According to r²SCAN+rVV10, Sb4O5Cl2 (P2_1/c, monoclinic) has an ionization potential (IP) of the isolated layer of 7.08 eV, a single-layer electron affinity of 3.53 eV, a monolayer thickness t (top to bottom atomic plane) of 5.77 angstrom, a center-to-center distance between adjacent layers in the bulk of 6.18 angstrom and a d_min (interlayer, atom to atom) of 3.24 angstrom.
According to r²SCAN+rVV10, Sn2OF2 (C2/m, monoclinic) has an ionization potential (IP) of the isolated layer of 5.27 eV, a single-layer electron affinity of 2.37 eV, a monolayer thickness t (top to bottom atomic plane) of 3.00 angstrom, a center-to-center distance between adjacent layers in the bulk of 5.70 angstrom and a d_min (interlayer, atom to atom) of 2.81 angstrom.
At the r²SCAN+rVV10 level, GeTaF7 (P2_1, monoclinic) shows an ionization potential (IP) of the isolated layer of 8.21 eV, a single-layer electron affinity of 3.08 eV, a monolayer thickness t (top to bottom atomic plane) of 3.60 angstrom, a center-to-center distance between adjacent layers in the bulk of 4.86 angstrom and a d_min (interlayer, atom to atom) of 2.56 angstrom.
At the r²SCAN+rVV10 level, calcium lead phosphide (CaPb2P2) (P6_3/mmc, hexagonal) shows an ionization potential (IP) of the isolated layer of 4.10 eV, a single-layer electron affinity of 2.71 eV, a monolayer thickness t (top to bottom atomic plane) of 6.47 angstrom, a lattice strain on going from bulk to free-standing monolayer of -0.3 %, a center-to-center distance between adjacent layers in the bulk of 10.48 angstrom and a d_min (interlayer, atom to atom) of 4.04 angstrom.